Calculations on SrAlGeH [P3m1] (+2% biaxial strain in the (10-10) plane) with rev-vdW-DF2 yield a lowest optical phonon at the zone centre (negative if imaginary) of 112.9 cm⁻¹.

Calculations on orthorhombic B₂MoV [Amm2] with PET-OMat-S (machine-learned potential) (remark: without LO-TO splitting) yield a highest zone-center phonon frequency of 708 cm⁻¹.

Calculations on tetragonal Mn₄Ti₅W [P4/mmm] (at 16 gigapascals) with PBEsol yield a volume of 12.4 Å³ per atom.

Calculations on Ag7Ga [Pmmm] with GFN1-xTB (tight binding) yield a lowest optical phonon at the zone centre (negative if imaginary) of 24.54 cm⁻¹.

Calculations on alpha-dimagnesium tricarbide (at 6 gigapascals) with mTASK yield a hole mass (harmonic mean over directions) of 1.180 m_e and a median energy of the optical transitions of 6.102 eV.

Calculations on cubic Po₃Sc₄Te [Pm3̄m] with PBEsol yield a bulk modulus of 63 GPa.

Calculations on trigonal S₈TaV₂W [P3m1] with r2SCAN+D3(BJ) yield a volume of 18.1 Å³ per atom.

Calculations on RbAsBr4 [C2] with r2SCAN yield a theoretical band gap of 2.70 eV.

Calculations on triclinic Al₅AsGaSb₅ [P1] with PET-OMAD-S+D3(BJ) (machine-learned potential) yield a formation energy of -0.08 eV per atom.

Calculations on rhombohedral Mg₄Se₂SnTe₃ [R3m] with BEEF-vdW (remark: doubtful: it includes the strain energy of another functional's geometry) yield a formation energy of -0.82 eV per atom.

With PBEsol, we obtain for tetragonal Au₅Cu₃ [P4/mmm] an elastic constant C33 of 182.0 GPa, an elastic constant C44 of 57.29 GPa, a Poisson's ratio (Hill average) of 0.402, a longitudinal speed of sound in a polycrystal of 3.666 km/s, a transverse speed of sound in a polycrystal of 1.483 km/s and an elastic Debye temperature of 203.1 K.

With HSE06, we obtain for Ni8Zn [I4/mmm] (-1% uniaxial strain along [110]) a theoretical band gap of 0.00 eV.

Calculations on monoclinic Co₃FeMnNi₂Pd [C2/c] with PBEsol yield a formation energy of 0.04 eV per atom.

With r2SCAN, we obtain for tetragonal Al₄RhScSn [P4/mmm] a density of states within about 0.2 eV of the Fermi level of 0.295 states/eV per atom, a shear modulus (Hill average) of 53.21 GPa, a Young's modulus (Hill average) of 136.5 GPa, an elastic constant C11 of 202.1 GPa, an elastic constant C12 of 50.18 GPa and an elastic constant C13 of 60.06 GPa.

Calculations on hexagonal MoNi₃ [P6₃/mmc] with PBEsol yield a lattice constant a of 5.017 Å, a lattice constant c of 4.210 Å, a density of 9.845 g/cm³ and a mean distance to the nearest neighbour of 2.508 Å.

With TPSS, we obtain for zinc blende indium(III) antimonide [F4̄3m] (-0.8% biaxial strain parallel to (110)) an energy relative to the unstrained cell of 1.420 meV/atom and a mean in-plane stress, positive in tension of -0.611 GPa.

With TM, we obtain for hexagonal AlRhU [P6̄2m] (+2.25% axial strain in the [0001] direction) a density of states within about 0.2 eV of the Fermi level of 1.221 states/eV per atom, a spin polarisation near the Fermi level of 43.60 % and a largest spin moment on one atom of 1.943 μB. When unstrained AlRhU (ZrNiAl type, P-62m) is measured, the ordered moment is 0.94 μB (for U, polarized neutron diffraction).

Calculations on cubic Ga₃Mg [Pm3̄m] with MVS yield a density of states within about 0.2 eV of the Fermi level of 0.313 states/eV per atom.

With r2SCAN, we obtain for orthorhombic AgBaSe₃Y [Cmcm] (-2% biaxial strain parallel to (001)) an energy relative to the unstrained cell of 7.648 meV/atom and a mean in-plane stress, positive in tension of -2.276 GPa.

Calculations on monoclinic InN₈ScY₆ [P2/m] (-0.5% biaxial strain parallel to (100)) with r2SCAN yield a theoretical smallest direct gap of 0.892 eV.

With PBEsol, we obtain for La2Au3Sn6 [I4mm] a density of states within about 0.4 eV of the Fermi level of 0.388 states/eV per atom.

Calculations on tetragonal AgAlGa₄Se₈ [P4̄2m] (at the lattice parameters of AgIn₄AlSe₈) with MACE-MPA-0+D3(BJ) (machine-learned potential) yield a bulk modulus of 18 GPa.

With HSE06, we obtain for orthorhombic Al₄Cu₂NiRh [Amm2] a density of states within about 0.4 eV of the Fermi level of 0.235 states/eV per atom.

With Stillinger-Weber (force field), we obtain for CdHg3S2TeSe [Imm2] (Imm2 order with 100% unlike pairs) a shear modulus (Hill average) of 22.20 GPa, a Young's modulus (Hill average) of 58.78 GPa, a highest zone-centre vibration of the computed cell of 342.2 cm⁻¹, an energy relative to the Amm2 order of -13.12 meV/atom, a Poisson's ratio (Hill average) of 0.324 and a longitudinal speed of sound in a polycrystal of 3.405 km/s.